Simulation summary

* H/Si(100)-(2×1) with one H at each end of every dimer, reaction Si-H* + GeBr4 → Si-GeBr3* + HBr (ligand exchange on a hydrogen-ended surface), calculated in a cell of 1.18 square nanometers: r2SCAN+rVV10 (remark: its k-points omit Γ, so the gap may be too wide) slab ε_LUMO referenced to the vacuum level (after the step, any evolved gas removed) -4.17 eV
* subsurface interstitial S under the Si-terminated MnP-type RhSi(011) surface, a, b, c labelled so that b < a < c, 1.3 S atoms per square nanometre, most stable site no deeper than 2.15 Å: BEEF-vdW on rescaled rev-vdW-DF2 geometries (remark: the same calculation in rev-vdW-DF2 missed its lab check on pure metals; metastable, as a structure with a displaced host atom lies over 1 eV lower) sulfur absorption energy from H2S gas with release of H2 gas (positive = endothermic) 2.92 eV, relative energy vs. surface S 3.76 eV
* Ta2AlC (P63/mmc), Mo on Al's site: PBEsol on r2SCAN geometries (remark: not checked against measurements) solution energy of Mo relative to bulk Mo and bulk Al 1.28 eV
* Co2Si (Pnma, orthorhombic), random distribution of interstitial oxygen, 12.0 per 100 host sites, ferromagnetic initial configuration, static lattice, directionally averaged, two-current model: LDA + Kubo-Greenwood on PBEsol geometries (remark: not checked against measurements; may be somewhat high, as the method gives the perfect crystal a resistivity too; spin mixing could raise it; the host has few or slow carriers, so it may be off severalfold; any ferromagnetism of this host is weak, and may not be real) residual electrical resistivity 175 μΩ·cm, ρ_res/c (c = defect concentration) 15 μΩ cm per % of sites
* clean Ge(111)-2×2 with adatoms, reaction GeH3SiH3(g) → GeH2SiH3* + H* (dissociative adsorption; GeH2SiH3 goes to the Ge rest atom and H to the Ge adatom) at an adatom and the nearest rest atom (bare Ge and bare Ge), 1.66 nm² cell: transition-state theory on rev-vdW-DF2//r2SCAN+rVV10 (remark: r2SCAN+rVV10 missed its lab check on barriers; a lower path may exist) log10(rate/s⁻¹) per free site from the gas at 1 Torr, 300 °C -2.5, log10(rate/s⁻¹) per free site from the gas at 1 Torr, 400 °C -2.0, log10(rate/s⁻¹) per free site from the gas at 1 Torr, 500 °C -1.5, common logarithm of the rate constant in s⁻¹ for the adsorbed reactant to cross the barrier at 300 °C 5.1, common logarithm of the rate constant in s⁻¹ for the adsorbed reactant to cross the barrier at 400 °C 6.0, common logarithm of the rate constant in s⁻¹ for the adsorbed reactant to cross the barrier at 500 °C 6.6
* O_i defect in amorphous Ga-Zn oxide, cation ratio Ga:Zn = 5:1, site stable as a peroxide ion at charge 0, where one O sits 1.89 Å from Ga and the other 1.93 Å and 1.96 Å from Ga atoms: DFT-r2SCAN (remark: a learned potential made the glass; not checked against measurements, and a related check on crystals missed; a single hole may be bound too weakly; one site in one model; a lower form of another sort isn't counted) effective U of the defect -0.88 eV
* monoclinic ZrO2 (P21/c), Ge on Zr's site next to Hf on Zr's site, charge +1, spin 1/2, about C1 symmetry, nucleus: O with 3 Zr at 2.15 to 2.27 Å and 1 Hf at 2.26 Å, 2.52 Å from the atom with the most spin: DFT-HSE06 ¹⁷O isotropic hyperfine coupling constant -5.53 MHz, ¹⁷O anisotropic HFCC A_aniso (A∥ = A_iso + 2A_aniso) -4.04 MHz, nuclear quadrupole coupling constant of ¹⁷O -0.68 MHz, quadrupole asymmetry parameter 0.85, net spin within the atom's Voronoi cell 0.020 electrons, l = 0 projected spin population in the atom's PAW sphere 0.001 electrons
* β-Si3N4(0001) with 6.0 NH2 and 6.0 NH per nm², band of the symmetric N-H stretch of weakly hydrogen-bonded NH2 bonded to Hf and Si (one mode per cell) at the reacting site after the step N-H* + HfBr4 → N-HfBr3* + HBr, 1.5 nm² cell: DFT-PBEsol (remark: the product may have lower forms) bond length averaged over the stretching bonds 1.029 Å